Compound; Case; Method; Remark; Result
bimolecular gas-phase abstraction step H + RuCl₄ → RuCl₃ + HCl; -; PW6B95-D3(BJ)//ωB97X-D3(BJ); "the same calculation in ωB97M-V missed its lab check on transition metals' reaction enthalpies; a ground state's spin is unsure"; enthalpy change from reactants to products at 298 K -183.5 kJ mol⁻¹
α-cristobalite SiO2(101) with 4.9 single silanols per nm²; "band of the bend of CH bonded to two C (mixed with the motion of the slab's own bonds; the 7th highest in wavenumber of 7 such; one mode per cell) at the reacting site after the step O-H* + SiPh(OMe)3 → O-SiPh(OMe)2* + MeOH, 1.6 nm² cell"; r2SCAN+rVV10; "such values missed their lab check in r2SCAN+rVV10; the product may have lower forms; less sure, as it couples to atoms that were held"; harmonic frequency ω 719 1/cm
appearance of H⁺ from gaseous NiPr₂ under electron impact (co-products: (CH₃)₂CHNC(CH₃)₂ + 2 e⁻); parent molecule: diisopropylaminyl radical; PBE0-D3(BJ)//ωB97X-D3(BJ); not checked against measurements; reaction threshold energy from thermochemistry at 0 K 14.90 eV
reactant complex of the gas-phase abstraction Nb((CH3)3CN)(N(CH3)2)3 + H → Nb((CH3)3CN)(CH3NCH2)(N(CH3)2)2 + H2; doublet spin state; r2SCAN-D4//ωB97X-D3(BJ); not checked against measurements; H − H(separated reactants) at 298 K -56.0 kJ mol⁻¹
B2 nickel monoaluminide; -; r2SCAN + spin-orbit coupling; not checked against measurements; ρ₀λ figure of merit in the constant-mean-free-path approximation 7.28 ×10⁻¹⁶ Ω m²
amorphous InGaZnO4; "O atom (bonded to 1 In, 2 Ga and 1 Zn; to 2 Ga and 1 Zn without the defect; 2.32 Å from the defect) at interstitial H (charge -1; as a hydroxyl; nearest metals Zn at 2.3 Å, Zn at 2.5 Å, Ga at 2.6 Å, Zn at 2.6 Å and Ga at 2.7 Å)"; LAK on r2SCAN geometries; "such values missed their lab check; a learned potential made the glass; metals trap two of the electrons, and in HSE06 such forms are almost never as stable as charge +1"; electric quadrupole coupling constant C_Q of the O-17 nucleus 2.84 MHz
As dangling bond (backed by two Ga and one As) near the interface of Al2O3 on As-terminated GaAs(001); 1.2 Å into GaAs from its As-terminated (001) underside, which forms interface 2 with Al₂O₃; r2SCAN; "one site in one model; shallow levels aren't counted"; charge state stable throughout the band gap of GaAs -1 e
bare Ir(111); "reaction Br* + H* → HBr (ligand's removal by adsorbed hydrogen; following HBr → Br* + H*), 1.02 nm² cell"; r2SCAN+rVV10; not checked against measurements; "reaction energy with products at infinite separation 2.02 eV; energy change of reaction up to the adsorbed products 1.55 eV; product desorption energy 0.47 eV"